## Ba-Ca-Hg compound BaCaHg (#107)
PBEsol results
formation energy: -0.41 eV atom⁻¹

## Li-Au compound LiAu2 (#227)
r2SCAN results
formation energy: -0.33 eV atom⁻¹